Computed values

r²SCAN run on Ba2SrRhO6 (space group No. 225) finished: largest spin moment within a sphere = 1.29 μB
r²SCAN run on Sc2MnPdC (space group No. 123) finished: largest spin moment within a sphere = 2.87 μB
r²SCAN run on EuSc2Se4 (space group No. 62) finished: largest spin moment within a sphere = 6.84 μB, best other order less best altermagnet = -0.4 meV per magnetic atom
r²SCAN+U run on Li4Mn2Ti3V3O16 (space group No. 1) finished: largest spin moment within a sphere = 4.14 μB